Computed values

GaAl4N5 (space group I-4) by LAK → calculated smallest direct gap 4.711 eV
Hg4Zn4Se7S (space group P1) by Stillinger-Weber (force field) → volume 24.9 Å³ per atom
AuPt₂Zn (space group I4̄m2) by DFT (LDA) → volume 14.9 Å³ per atom
CsKH₂S₂ (space group Pm), under biaxial strain of +2% in the (100) plane, other dimensions fixed by DFT-HSE06 → calculated smallest direct gap 3.960 eV
wurtzite AlN (space group P63mc), -2% uniaxial strain along [0001] by DFT-r2SCAN → energy relative to the unstrained cell 4.526 meV/atom, uniaxial stress, positive in tension -6.598 GPa
Mo₂Sn₃Pb (space group Fmm2) by DFT-PBEsol → volume 20.8 Å³ per atom
La4Mg3Ga (space group R-3m), -1.5% uniaxial strain along [1-100] by MACE-MPA-0 (machine-learned potential) → energy relative to the unstrained cell 1.159 meV/atom, uniaxial stress, positive in tension -0.835 GPa
GaMoO₄F (space group P4/nmm) by SOGGA → energy of formation -2.04 eV per atom
CSi₄ (space group C2/m) by PET-OMAD-S (machine-learned potential) → elastic Debye temperature 676.1 K
YCuIn (space group C2/m) by DFT-HSE06 (remark: doubtful: it includes the strain energy of another functional's geometry) → energy of formation -0.45 eV per atom
Pb₂Sn₂SSe₃ (space group Pmm2), uniaxially strained by -1.5% along [010] by DFT-PBEsol → volume 26.3 Å³ per atom
Mo₂RhPt (space group P4/mmm) by PBEsol+DMFT → largest lasting moment of a d shell in the paramagnet 0.121 μB, largest instantaneous moment of a d shell 1.773 μB, mass enhancement of the quasiparticles 1.129